DFT results

## reduced-density amorphous InGaZnO$_4$ (ρ = 5.24 g cm⁻³), O atom (bonded to 2 In and 2 Zn; 3.39 Å from the defect) at interstitial H (charge +1; as a hydroxyl; nearest metals Ga at 2.3 Å, Zn at 2.6 Å, In at 2.6 Å, Zn at 3.1 Å and Zn at 3.4 Å)
HSE06 on r2SCAN geometries results
remark: such values missed their lab check; a learned potential made the glass
¹⁷O QCC (C_Q): 1.87 MHz